First-principles data

HSE06-D3//r2SCAN+rVV10 run on CF2 adsorbed at the bare (001) facet of anatase-phase TiO2, coverage 0.78 per nm², intact (remark: not checked against measurements; the real surface's reconstruction is left out; the surface is metastable, as it has a lower form; at best metastable, as a reacted form is lower in r2SCAN+rVV10; a bond of the surface opens) finished: adsorption energy E_ads (negative = exothermic) = -3.01 eV
rev-vdW-DF2 run on reaction Si3H8* → SiH3SiHSiH3* + H* on Si-terminated MnP-type RhSi(011) (axes b < a < c) precovered with 4.4 PF3 per nm², 1.58 nm² cell (remark: this method missed its lab check on clean surfaces' barriers; it may split as it lands) finished: activation barrier relative to the adsorbed reactant = 0.52 eV